crystal; space group; case; method; remark; formation energy [eV per atom]; measured
PbSi₆C₃; R3m; -; r2SCAN+rVV10; -; 0.19; -
CaSnO₃; I4/mcm; -; GAM; -; -1.95; -
Ag₄Au₅Cu; P2/m; -; HSE06; -; -0.06; -
Ti₂Ru₆C; Fm-3m; -; PBEsol; -; -0.28; -
Sn₂Si₄C₅Ge; Pmm2; -; HSE06; -; 0.38; -
Cu₄Al₃; C2/m; -; AM05; doubtful: it includes the strain energy of another functional's geometry; -0.15; -
In₂Sc₃Ga₂P₇; I4mm; -; MACE-MPA-0 (machine-learned potential); -; -0.57; -
NiAs-type ZrTe; P6₃/mmc; -; RPA@PBEsol; doubtful: it includes the strain energy of another functional's geometry; -1.00; -
Mn₂MoN; P-6m2; -; r2SCAN; -; -0.01; -
Ta₃Mo₅; Imm2; -; PET-OMAD-S (machine-learned potential); -; -0.14; -
CoGaO₃; P6₃/mmc; -; r2SCAN; -; -1.57; -
SrSc₂O₄; Ama2; -; SevenNet-l3i5+D3(BJ) (machine-learned potential); -; -3.23; -
Ti₃NbO₈; Cmmm; -; HSE06; doubtful: it includes the strain energy of another functional's geometry; -2.78; -
PtZrSnSe₆; P-31c; -; rev-vdW-DF2; -; -0.62; -
TaRhAu; I4mm; -; vdW-DF-cx; doubtful: it includes the strain energy of another functional's geometry; -0.36; -
SrRu₂GeAs; Cm; -; LDA; doubtful: it includes the strain energy of another functional's geometry; -0.60; -
Ca₄AuCu₃; Pmm2; -; r2SCAN; -; -0.30; -
Sb2Te3; R-3c; -; MACE-MPA-0 (machine-learned potential); -; -0.05; Sb2Te3 (rhombohedral, R-3m): formation enthalpy -56.5 kJ/mol, or -0.117 eV/atom (298 K)
Hf4TiS4Se6; P3m1; -; r2SCAN+rVV10; -; -1.63; -
La₂MnPt₃As₄; P-4m2; FM spin arrangement; LDA; doubtful: it includes the strain energy of another functional's geometry; -0.81; -
AgCd₂InSe₄; Cm; -; vdW-DF-C09; -; -0.41; -
RhNiP; P4/nmm; -; RPA@r2SCAN; doubtful: it includes the strain energy of another functional's geometry; -0.60; -
ZrNbV₂Ge₂; P4mm; -; rSCAN; doubtful: it includes the strain energy of another functional's geometry; -0.65; -
Ga₇AsSb₆; I-4m2; -; LDA; doubtful: it includes the strain energy of another functional's geometry; -0.13; -